When the (110) surface of Pd2AgSb in Fm-3m (11.4 Å film) is calculated with r2SCAN meta-GGA, the mean distance to the nearest neighbour is 2.745 Å, the distance between the film's outermost nuclei is 9.456 Å and the shortest distance between two atoms is 2.666 Å.
When the (001) surface of TaNb2 in I4/mmm (9.8 Å film) is calculated with r2SCAN meta-GGA, the mean distance to the nearest neighbour is 2.795 Å, the distance between the film's outermost nuclei is 7.967 Å and the shortest distance between two atoms is 2.767 Å.
When a (110) slab of Fe₅Si₄W (about 8 Å thick (on the ordered crystal's own axes), with Cr for the outermost Fe) is calculated with GGA-PBEsol (remark: doubtful), the mean distance to the nearest neighbour is 2.374 Å, the height between the outermost atoms is 6.316 Å and the distance from a replaced site to the nearest atom of the rest of the film is 2.346 Å.
We ran r2SCAN meta-GGA on the (101̄0) surface of AlIrLu in P6̄2m, hexagonal (17.9 Å film) and found that its mean distance to the nearest neighbour is 2.661 Å, its distance between the film's outermost nuclei is 16.75 Å and its shortest distance between two atoms is 2.518 Å.
We ran r2SCAN+D3(BJ) on a 2D sheet of δ-gallium monoselenide (2 layers) and found that its mean distance to the nearest neighbour is 2.444 Å, its height between the outermost atoms is 12.79 Å and its mean spacing of the layers is 8.039 Å.
We ran HSE06 hybrid DFT on the (101) surface of Zn2GeTe4 in I-42m (10.6 Å film) and found that its mean distance to the nearest neighbour is 2.584 Å, its distance between the film's outermost nuclei is 9.652 Å and its shortest distance between two atoms is 2.544 Å.
We ran r2SCAN+D3(BJ) on a 2D sheet of ordered Sn₀.₅Ge₀.₅Se₂ in P2/m, monoclinic (1 layer) and found that its mean distance to the nearest neighbour is 2.597 Å, its height between the outermost atoms is 3.104 Å, its lattice constant a is 3.707 Å and its lattice constant b is 6.435 Å.
When the (010) surface of MoNbP₃Ta in Cm, monoclinic (4.9 Å film) is calculated with r2SCAN meta-GGA, the mean distance to the nearest neighbour is 2.434 Å, the distance between the film's outermost nuclei is 3.829 Å and the shortest distance between two atoms is 2.250 Å.
When the (110) surface of Se₄V₅ in I4/m, tetragonal (19.5 Å film) is calculated with r2SCAN meta-GGA, the mean distance to the nearest neighbour is 2.483 Å, the distance between the film's outermost nuclei is 17.66 Å and the shortest distance between two atoms is 2.448 Å.
When the (101̄1) surface of Ag₂Au₃Sn₃ in P6₃/mcm, hexagonal (11.2 Å film) is calculated with GGA-PBEsol, the mean distance to the nearest neighbour is 2.761 Å, the distance between the film's outermost nuclei is 10.99 Å and the shortest distance between two atoms is 2.671 Å.
When the (110) surface of CaLa2Ni4Ga2 in C2/m (7.6 Å film) is calculated with r2SCAN meta-GGA, the mean distance to the nearest neighbour is 2.519 Å, the distance between the film's outermost nuclei is 6.899 Å and the shortest distance between two atoms is 2.302 Å.
When the (100) surface of GeScTe in P4/nmm, tetragonal (5.7 Å film) is calculated with r2SCAN meta-GGA, the mean distance to the nearest neighbour is 2.795 Å, the distance between the film's outermost nuclei is 4.380 Å and the shortest distance between two atoms is 2.576 Å.